Simulation summary

When Nb6IrAl (Pm-3, no. 200) is calculated with LDA, the formation energy is -0.3 eV per atom. When strontium trisulfide (SrS3) (Aea2, no. 41) is calculated with SOGGA, the formation energy is -1.1 eV per atom. When barium metatantalate (BaTa2O6) (P4/mmm, no. 123) is calculated with r²SCAN, the formation energy is -3.2 eV per atom. We ran HSE06 on NbVRe2 (Fm-3m, no. 225) and found that its formation energy is -0.4 eV per atom.